According to optB88-vdW//r2SCAN+rVV10, (cyclopentadienyl)tris(dimethylamido)hafnium adsorbed on a full inhibitor layer of (dimethylamino)trimethylsilane (bound by SiMe3(NMe2) → SiC5H14N* + ½ H2; 1.9 per nm²) on clean Ru(0001) surface (surface cell area 1.57 nm²) (remark: not checked against measurements) has an E_ads of the molecule (negative = bound) of -0.93 eV.
At the transition-state theory on r2SCAN+rVV10 level, the reaction [C4H9S]* + MoO2Cl2 → Cl* + [C4H9S]MoO2Cl* at a full inhibitor layer of butanethiol (bound by BuSH → C4H9S* + ½ H2; 6.1 per nm²) on clean W(110) surface (in-plane cell area 1.48 nm², pressure of the gas 10 Pa) (remark: not checked against measurements; from a constrained structure, not a true saddle; the adsorbed precursor is ionized, so this holds only at about one per cell; the top may be a constrained point on the way into the layer; with estimated vibrations) shows a log10 of the net rate per site in s⁻¹ at 250 °C, ignoring competing reactions of -15.1, a log10 of the net rate per site in s⁻¹ at 400 °C, ignoring competing reactions of -11.9 and a log10 of the net rate per site in s⁻¹ at 550 °C, ignoring competing reactions of -9.8.
According to transition-state theory on HSE06-D3(BJ)//r2SCAN+rVV10, tetrakis(dimethylamido)hafnium adsorbed on a full inhibitor layer of benzoic acid (bound by PhCOOH + OH* → C7H5O2* + H2O; 5.0 per nm²) on amorphous HfO₂ surface with an OH density of 6.7 nm⁻² (surface cell area 1.19 nm²) (remark: not checked against measurements; one patch of a glass that a learned potential made; with estimated vibrations) has a log10 k_des (k_des in s⁻¹) for desorption of the intact molecule at 150 °C of 11.0 and a log10 k_des (k_des in s⁻¹) for desorption of the intact molecule at 250 °C of 12.5.
At the transition-state theory on HSE06-D3(BJ)//r2SCAN+rVV10 level, the reaction O-H* + MoO2Cl2 → O-MoO2Cl* + HCl at a full inhibitor layer of (dimethylamino)dimethyl(octyl)silane (bound by SiMe2(nOct)(NMe2) + H* → SiC10H23* + C2H7N; 2.8 per nm²), less one molecule per cell, on amorphous SiO₂ surface with an OH density of 4.1 nm⁻² (in-plane cell area 1.45 nm², pressure of the gas 10 Pa) (remark: not checked against measurements; one patch of a glass that a learned potential made; the reference layer relaxed to a lower form; the slab has a lower form; with estimated vibrations) shows a log10 of the net rate per site in s⁻¹ at 250 °C, ignoring competing reactions of -3.0, a log10 of the net rate per site in s⁻¹ at 400 °C, ignoring competing reactions of -2.6 and a log10 of the net rate per site in s⁻¹ at 550 °C, ignoring competing reactions of -2.3.
According to optB88-vdW//r2SCAN+rVV10, the reaction [C6H6N]* + Ta(NtBu)(NMe2)3 → NMe2* + [C6H6N]Ta(NtBu)(NMe2)2 (Ta(NtBu)(NMe2)3 = (tert-butylimido)tris(dimethylamido)tantalum) at a full inhibitor layer of aniline (bound by aniline → C6H6N* + ½ H2; 5.4 per nm²), less one molecule per cell, on bare Cu(111) (1.48 nm² cell) (remark: not checked against measurements; a surface atom is drawn up, over an unknown barrier) has an E(adsorbed products) − E(separated reactants) of 0.13 eV and a net reaction energy with reactants and products at infinite separation of 1.79 eV.
At the r2SCAN+rVV10 level, the reaction O-[C4H12NSi]* + MoO2(acac)2 → O-MoO(acac)2(O[C4H12NSi])* (MoO2(acac)2 = bis(acetylacetonato)dioxomolybdenum) at a full inhibitor layer of bis(dimethylamino)dimethylsilane (bound by SiMe2(NMe2)2 + H* → SiC4H12N* + C2H7N; 1.8 per nm²), less one molecule per cell, on amorphous Al₂O₃ surface with an OH density of 7.2 nm⁻² (surface cell area 1.11 nm²) (remark: not checked against measurements; one patch of a glass that a learned potential made; the slab has a lower form) shows an E(adsorbed products) − E(separated reactants) of -0.99 eV.
At the transition-state theory on optB88-vdW//r2SCAN+rVV10 level, Mo(CO)6 adsorbed on a full inhibitor layer of benzotriazole (bound by benzotriazole → C6H4N3* + ½ H2; 5.0 per nm²) on pristine TiN(100) (surface cell area 1.78 nm²) (remark: not checked against measurements; with estimated vibrations) shows a log10 k_des (k_des in s⁻¹) for desorption of the intact molecule at 150 °C of 11.7 and a log10 k_des (k_des in s⁻¹) for desorption of the intact molecule at 250 °C of 12.7.
According to transition-state theory on optB88-vdW//r2SCAN+rVV10, the reaction Ru(dmpd)* + H2 → RuH(dmpd)* + H* (with that H on an atom that held the fragment) on β-Si3N4(0001) with 6.0 OH and 6.0 NH per nm², carrying the product of O-H* + Ru(dmpd)2 → O-Ru(dmpd)* + Hdmpd (in-plane cell area 1.50 nm², pressure of the gas 10 Pa) (remark: not checked against measurements; the precursor's own reaction is doubtful; the product can fall back, so it assumes a further step that takes 1 s; the slab has a lower form) has a log10 of the net rate per site in s⁻¹ at 150 °C, ignoring competing reactions of -14.3, a log10 of the net rate per site in s⁻¹ at 250 °C, ignoring competing reactions of -13.6, a log10 of the net rate per site in s⁻¹ at 350 °C, ignoring competing reactions of -13.2 and a log10 of the net rate per site in s⁻¹ at 450 °C, ignoring competing reactions of -12.8.